Calculated properties

Pd3Cu13 (space group Amm2), neutral Pd-on-Cu antisite (site 5 of 7), 32-atom cell, Pd-rich by hybrid DFT (HSE06) (remark: doubtful: it includes the strain energy of another functional's geometry) -> E_f -0.13 eV
Ca₆NbO₈ (space group I4/mmm, No. 139), neutral Nb self-interstitial, 30 atoms per supercell, pure elements as reference by SevenNet-0 (machine-learned potential) -> E_f 4.17 eV
Ca₅Ge₃ (space group I4/mcm, No. 140), neutral He interstitial, Ge-rich environment, 32 atoms per supercell by DFT (r2SCAN) -> E_f 0.44 eV
La₃Cu₄P₄ (space group Immm, No. 71), neutral Cu-site vacancy (4-fold site), 33 atoms per supercell, pure elements as reference by DFT (PBEsol) -> E_f 0.31 eV
La₂ScPt₃Si₄ (space group P-4m2, No. 115), neutral La-site vacancy, 30 atoms per supercell, pure elements as reference by DFT (r2SCAN) -> E_f 5.02 eV
Sc₄In₂O (space group I4/mmm, No. 139), neutral In antisite on the Sc site (10-fold site), 35 atoms per supercell, pure elements as reference by r²SCAN+D3(BJ) -> E_f 1.09 eV
TiSi₃O₈ (space group Pmmm, No. 47), neutral Si-site vacancy (site 1 of 3), 36 atoms per supercell, pure elements as reference by MACE-MPA-0 (machine-learned potential) -> E_f 13.20 eV
Ga₄Se₃S (space group C2/m, No. 12), neutral Se antisite on the S site, 32 atoms per supercell, pure elements as reference by HSE06+D3(BJ) (remark: doubtful: it includes the strain energy of another functional's geometry) -> E_f 0.29 eV
AgHg₂InS₄ (space group I-42m, No. 121), neutral Hg-site vacancy, 32 atoms per supercell, pure elements as reference by hybrid DFT (HSE06) (remark: doubtful: it includes the strain energy of another functional's geometry) -> E_f 3.46 eV
MgCdZn2O4 (space group P-42m), neutral Cd-on-Zn antisite, 32-atom cell, from the pure elements by PET-OMat-S (machine-learned potential) -> E_f 0.92 eV
Rb2GeClBr3 (space group Immm), neutral Br vacancy (6-fold site), 35-atom cell, from the pure elements by vdW-DF2 (remark: doubtful: it includes the strain energy of another functional's geometry) -> E_f 2.33 eV
Au12CuIn3 (space group Amm2), neutral Au vacancy (site 5 of 7), 32-atom cell, from the pure elements by DFT (PBEsol) -> E_f 0.28 eV
Sr₂InTaO₆ (space group C2/m, No. 12), neutral Sr-site vacancy, 30 atoms per supercell, pure elements as reference by DFT (PBEsol) -> E_f 9.12 eV
NbMo₁₅ (space group Pm-3m, No. 221), neutral Nb antisite on the Mo site (site 4 of 4), Nb-rich environment, 32 atoms per supercell by rMS-RPBEl (remark: doubtful: it includes the strain energy of another functional's geometry) -> E_f -0.37 eV
USAs (space group P4/nmm, No. 129), neutral As antisite on the S site, 24 atoms per supercell, pure elements as reference by rVV10 (remark: doubtful: it includes the strain energy of another functional's geometry) -> E_f 1.78 eV
RbMnCl₂Br (space group I4/mcm, No. 140), neutral Rb-site vacancy, 40 atoms per supercell, pure elements as reference by MACE-MPA-0 (machine-learned potential) -> E_f 3.20 eV
YAl₆ (space group P4/nbm, No. 125), neutral Y self-interstitial, Al-rich environment, 28 atoms per supercell by DFT (r2SCAN) -> E_f 0.54 eV
Ti2PtNiAl2 (space group P-6m2), neutral Al-on-Pt antisite, 36-atom cell, from the pure elements by DFT (r2SCAN) (remark: doubtful) -> E_f 1.82 eV
Ga4Al4NP7 (space group Cm), neutral Ga-on-P antisite (site 3 of 7), 32-atom cell, from the pure elements by DFT (LDA) (remark: doubtful: it includes the strain energy of another functional's geometry) -> E_f 2.23 eV
Mn₂SCl₂ (space group C2/m, No. 12), neutral Cl antisite on the S site, 30 atoms per supercell, pure elements as reference by rVV10 -> E_f 0.42 eV
Pt₉CuIn₂ (space group P4/mmm, No. 123), neutral C interstitial, 24 atoms per supercell, pure elements as reference by hybrid DFT (HSE06) (remark: doubtful: it includes the strain energy of another functional's geometry) -> E_f 0.95 eV
K₂PdNiH₆ (space group P-3m1, No. 164), neutral K self-interstitial, 30 atoms per supercell, pure elements as reference by hybrid DFT (HSE06) (remark: doubtful: it includes the strain energy of another functional's geometry) -> E_f 0.98 eV
Co4Ni3Ag (space group P-4m2), neutral Co vacancy (site 1 of 3), 32-atom cell, from the pure elements by DFT (PBEsol) -> E_f 1.99 eV
Cd₃ZnS₂Se₂ (space group Amm2, No. 38), neutral Se-site vacancy, 32 atoms per supercell, pure elements as reference by DFT (LDA) (remark: doubtful: it includes the strain energy of another functional's geometry) -> E_f 2.26 eV